Computed values

formula & symmetry & case & method & remark & result & measured \\
\hline
LiSr3Be3B3O9F4 & No. 160 & point defect Cl_F (3-fold site), 1-in-8 replacement & HSE06 & doubtful: it includes the strain energy of another functional's geometry & substitution energy 4.56 eV & - \\
La-Ni-Bi compound La4Ni3Bi8 & No. 115 & - & r²SCAN+rVV10+SOC & - & density of states within about 0.4 eV of the Fermi level 0.652 states/eV per atom & - \\
V-Pt compound VPt3 & No. 221 & - & r2SCAN & - & density of states within about 0.4 eV of the Fermi level 0.859 states/eV per atom; spin polarisation near the Fermi level 61.01 %; largest spin moment on one atom 1.765 μB & VPt3 (phase not stated): ordered moment = 1 μB (for V, 1.7 K, atomically ordered) \\
BiSb3S6 & No. 11 & - & MACE-MPA-0 (machine-learned potential) & - & formation energy -0.27 eV per atom & - \\
Zr-Ag compound Zr4Ag & No. 87 & (110) slab, 10.0 Å thick layer & PBEsol & - & density of states within about 0.2 eV of the Fermi level 1.454 states/eV per atom & - \\
Sr-Pd-Zn-Al compound SrPd2ZnAl & No. 119 & (100) slab, 6.3 Å thick layer & r2SCAN & - & surface energy 1.03 J/m² & - \\
hafnium titanium bismuth phosphide Hf3TiBi2P2 & No. 156 & (11-20) slab, 3.8 Å thick layer & HSE06 & - & work function 4.40 eV & - \\
Co-Ni-Cu compound CoNi4Cu & No. 123 & (101) slab, 4.8 Å thick layer & HSE06 & doubtful: the cells may be in different spin or electronic states, so their differences needn't come from the stated change & net magnetic moment 0.97 μB per atom & - \\
Hf4AlC2Te & No. 187 & point defect Al_Hf^× (site 1 of 2), 32 atoms/cell & r2SCAN & - & density of states within about 0.4 eV of the Fermi level 0.274 states/eV per atom & - \\
zirconium sulfide ZrS & No. 129 & (100) slab, 5.4 Å thick layer & HSE06 & doubtful: it includes the strain energy of another functional's geometry & surface energy 1.40 J/m² & - \\
Co-Pt-Ni compound Co3PtNi3 & No. 176 & (0001) slab, 8.2 Å thick layer & PBEsol & - & work function 5.23 eV & - \\
scandium aluminum silicide ScAl2Si2 & No. 164 & - & HSE12 & - & theoretical band gap 0.00 eV & - \\
Hf-Rh-Sn compound Hf6RhSn2 & No. 189 & point defect Hf_Sn^×, 27-atom supercell, elemental reference states & BLYP & doubtful: it includes the strain energy of another functional's geometry & formation energy 0.68 eV & - \\
ordered Cd0.5Hg0.5Te & No. 14 & atomically thin sheet, layer number N = 1 & LDA & - & ionization potential 5.37 eV & - \\
magnesium scandium vanadium oxide MgSc2VO6 & No. 1 & point defect Ar_i^×, 30 atoms/cell & optPBE-vdW & - & theoretical gap between filled and empty levels 0.196 eV & - \\
KTiS2 & R3m & - & PBEsol & - & formation energy -1.42 eV per atom & - \\
Mo-Cr compound MoCr4 & No. 87 & - & HSE06 & - & density of states within about 0.2 eV of the Fermi level 0.445 states/eV per atom & - \\
calcium platinum gallium silicide Ca2Pt7GaSi3 & No. 119 & point defect La_Ca, 1-in-4 replacement & r2SCAN & - & substitution energy -0.48 eV & - \\
NbS3-I & P-1 & Zr substituting for Nb (site 2 of 2), 25% Zr & rVV10 & - & density of states within about 0.4 eV of the Fermi level 0.223 states/eV per atom & - \\
4H-NbSe2 & - & point defect Cl_Se (site 1 of 4), 1-in-24 replacement & r²SCAN+D3(BJ) & - & lattice constant a 3.451 Å; lattice constant c 25.36 Å; mean distance from the doped site to its 3 nearest neighbours 2.563 Å; change in volume per atom 0.109 % & - \\
Sc4N2Se3 & No. 12 & point defect V_Sc^× (3-fold site), 27 atoms/cell & PBE0-1/3 & doubtful & theoretical widest gap near the Fermi level 1.872 eV & - \\
Au-Cu-In compound Au2CuIn & No. 119 & point defect Pb_In, 1-in-9 replacement & r2SCAN & - & lattice constant a 4.050 Å; lattice constant c 8.340 Å; mean distance from the doped site to its 12 nearest neighbours 2.965 Å; change in volume per atom 1.109 % & - \\
Fe-Pt compound FePt4 & No. 166 & - & r2SCAN & - & density of states within about 0.4 eV of the Fermi level 0.952 states/eV per atom; spin polarisation near the Fermi level -10.98 %; largest spin moment on one atom 3.215 μB & - \\
CsIBr2 & R-3m & (10-10) surface, 3.7 Å film & HSE12 & doubtful: a label or description may not fit the structure that was computed & theoretical smallest direct gap 4.059 eV & - \\
scandium tungsten carbide Sc2W2C3 & No. 2 & - & MS1 & - & density of states within about 0.4 eV of the Fermi level 0.332 states/eV per atom & - \\
zirconium vanadium silicide Zr2VSi2 & No. 127 & (100) slab, 6.6 Å thick layer & SOGGA & - & work function 3.73 eV & - \\
tantalum tungsten silicide Ta2WSi2 & No. 127 & (101) slab, 12.4 Å thick layer & PBEsol & - & surface energy 2.66 J/m² & - \\
copper fluoride CuF3 & No. 182 & point defect O_i^×, 24-atom host supercell, Cu-rich regime & MACE-MPA-0 (machine-learned potential) & - & formation energy 1.84 eV & - \\
Mo-Pt-Cu compound MoPt2Cu & No. 123 & point defect Nb_Mo, 1-in-8 replacement & OFR2 & doubtful: it includes the strain energy of another functional's geometry & substitution energy -0.87 eV & - \\
Sc-Hf-Pd-Pt compound ScHfPd4Pt2 & No. 115 & - & MS0 & doubtful: it includes the strain energy of another functional's geometry & energy of mixing from ScHfPt6 and ScHfPd6 in the P4/mmm structure -7.023 meV/atom & - \\
GeO2(110) surface & No. 12 & 11.3 Å thick layer & PBEsol & - & theoretical band gap 1.62 eV & bulk GeO2 (rutile, P42/mnm): band gap = 4.6 eV \\
Cu2AlTeSe2(100) surface & No. 36 & 17.7 Å thick layer & r2SCAN & - & mean distance to the nearest neighbour 2.395 Å; distance between the film's outermost nuclei 16.20 Å; shortest distance between two atoms 2.304 Å & - \\